Q: What does r2SCAN+D3(BJ) give for Sb2AsS2 (space group C2/m) (+1.5% biaxial strain in the (001) plane)?
A: The calculated Eg^dir is 0.504 eV.

Q: What does DFT-HSE06 give for delafossite AgAlO2 (space group R-3m)?
A: The calculated Eg^dir is 4.199 eV.

Q: What does GW (G0W0 from LDA) give for rhombohedral KNbO3 (space group R3m) ((10-10)-plane biaxial strain: -1%)?
A: The calculated Eg^dir is 4.210 eV.

Q: What does sX-LDA give for Pb2SnS3 (space group Pmmn) ((001)-plane biaxial strain: -1%)?
A: The calculated Eg^dir is 0.846 eV.

Q: What does LAK give for Ag3TlZrS4 (space group P-43m) ((001)-plane biaxial strain: -1%)?
A: The calculated Eg^dir is 2.831 eV.

Q: What does HLE16 give for CdIn2S4 (space group R-3m) (on the lattice of CdBi2S4)?
A: The calculated Eg^dir is 1.599 eV.
Measurements on unstrained CdIn2S4 (Fd-3m) find a smallest direct gap of 2.5 eV (300 K, reflectivity).

Task: estimate the HSE06@PBE result for rutile MgF2 (space group P42/mnm).
Answer: calculated Eg^dir 9.457 eV
Measurements on it find a band gap of 12.0 eV.

Q: What does DFT-PBEsol give for palmierite-type Sr3V2O8 (+1.5% [1-100] uniaxial strain)?
A: The calculated Eg^dir is 3.793 eV.
Measurements on unstrained Sr3V2O8 (rhombohedral, R-3m) find an optical gap of 3.85 eV (fundamental absorption boundary, optical absorption).

Q: What does SCAN give for TaNbN2 (space group Imm2)?
A: The calculated Eg^dir is 0.844 eV.

Task: estimate the GW (G0W0 from r2SCAN) result for C10H8BrN3O2 (space group P21/m) (+2% biaxial strain parallel to (001), zero out-of-plane strain).
Answer: calculated Eg^dir 5.067 eV

Q: What does SCAN0 give for Ba2Ca2As2O (space group I4/mmm)?
A: The calculated Eg^dir is 1.996 eV.

Task: estimate the DFT-HSE06 result for La2CdPtO6 (space group R-3) ([1-100] axis strained by +2.4%, remaining dimensions unchanged).
Answer: calculated Eg^dir 3.339 eV, strain energy 4.960 meV/atom and axial stress under uniaxial loading (tensile positive) 5.055 GPa

Q: What does HSE06+D3 give for Ga2SeS (space group Cm)?
A: The calculated Eg^dir is 2.713 eV.

Task: estimate the DFT-HSE06 result for kesterite CdCu2GeSe4 (lattice parameters set to MgCu2GeSe4 values).
Answer: calculated Eg^dir 1.134 eV and optical transition energy (median) 5.396 eV
When unstrained CdCu2GeSe4 (α, stannite type, I-42m) is measured, the band gap is 1.2 eV.

Q: What does CAM-B3LYP give for Mg2Zn3Te2O3 (space group P1)?
A: The calculated Eg^dir is 4.294 eV.

Q: What does DFT-HSE06 give for Y4N2STe2 (space group C2/m) (+1.6% [001] uniaxial strain)?
A: The calculated Eg^dir is 1.776 eV, the strain energy is 0.852 meV/atom and the axial stress under uniaxial loading (tensile positive) is 0.780 GPa.

Task: estimate the GW (G0W0 from PBE) result for C4H5N3Se5 (space group P-1).
Answer: calculated Eg^dir 2.101 eV

Task: estimate the HSEsol result for HgIn4P4Te (space group R3m).
Answer: calculated Eg^dir 0.234 eV

Q: What does SCAN+rVV10 give for TiSnPtSe6 (space group P312)?
A: The calculated Eg^dir is 0.484 eV.

Task: estimate the DFT-HSE06 result for Tl2BaCd2Se4 (space group C2/m).
Answer: calculated Eg^dir 2.281 eV

Q: What does evGW0@r2SCAN give for C12H14N4O6Hg (space group P-1) (lattice parameters set to C12H14N4O6Zn values)?
A: The calculated Eg^dir is 5.165 eV.

Task: estimate the DD-r2SCANH result for Ca2ZrTiO6 (space group P4/mmm).
Answer: calculated Eg^dir 4.114 eV

Q: What does vdW-DF3-opt2 give for Ag3Zn2F7 (space group I4/mmm) (at p = 16 GPa)?
A: The calculated Eg^dir is 1.457 eV.

Task: estimate the r2SCAN0 result for In4PAsBiSb (space group Pm) (remark: doubtful).
Answer: calculated Eg^dir 0.466 eV

Task: estimate the mTASK result for LaYO2Te (space group I4mm) ((001)-plane biaxial strain: -0.8%).
Answer: calculated Eg^dir 3.670 eV

Q: What does GW (G0W0 from r2SCAN) give for C4H16Cl6N2Pt (space group Immm) (-1.6% [100] uniaxial strain)?
A: The calculated Eg^dir is 5.005 eV.

Q: What does DFT-HSE06 give for titanite-type CaGe2O5 (space group C2/c) (at 8 GPa)?
A: The calculated Eg^dir is 5.127 eV and the optical transition energy (median) is 12.55 eV.

Q: What does DFT (LDA) give for Sr2ZrO2Te2 (space group I4/mmm)?
A: The calculated Eg^dir is 0.449 eV.

Q: What does DFT-HSE06 give for In2SnF6 (space group C2/m)?
A: The calculated Eg^dir is 3.061 eV and the optical transition energy (median) is 5.945 eV.

Task: estimate the r2SCAN+D3(BJ) result for C2N2O3 (space group Pnma).
Answer: calculated Eg^dir 2.992 eV

Q: What does RS-DDH give for C6H10Cl4N4Sn (space group P-1)?
A: The calculated Eg^dir is 3.711 eV.

Task: estimate the B1WC result for CuAg3Zn2Si2S8 (space group P1) ([010] axis strained by +2%, remaining dimensions unchanged).
Answer: calculated Eg^dir 2.343 eV